Computed values

model SiOCH: methylated a-SiO2, 2.8 Si-CH3 nm⁻², 1.4 OH nm⁻², reaction O-[C5H10F3Si]* + Ru(EtCp)2 → O-Ru(EtCp)* + [C5H10F3Si]EtCp (Ru(EtCp)2 = bis(ethylcyclopentadienyl)ruthenium) at a full inhibitor layer of (dimethylamino)dimethyl(3,3,3-trifluoropropyl)silane (bound by SiMe2(C2H4CF3)(NMe2) + H* → SiC5H10F3* + C2H7N; 0.7 per nm²), 1.45 nm² cell; optB88-vdW//r2SCAN+rVV10 (remark: not checked against measurements; a higher saddle may lie on the way; from a constrained structure, not a true saddle; one patch of a glass that a learned potential made; the slab may have a lower form); transition-state energy (relative to the separated reactants) 2.52 eV; activation barrier (from the adsorbed state) 3.53 eV